{"formula": "CuMn2V3(PO4)6", "sg": "#1", "xc": "DFT-HSE06", "theoretical Eg (direct) [eV]": 2.38}
{"formula": "NaW2O2Cl6", "sg": "#44", "xc": "r2SCAN+U+rVV10", "minimum tungsten–oxygen bond distance d_min [angstrom]": 1.88, "minimum tungsten–chlorine bond distance d_min [angstrom]": 2.35, "minimum sodium–chlorine bond distance d_min [angstrom]": 2.98}